Simulation summary

## CSL Σ=3 asymmetric tilt boundary in fcc Cu, with (331) of one grain facing (5 5 11) of the other and a common [1-10] tilt axis
r²SCAN results
minimum Cu-Cu distance: 2.43 Å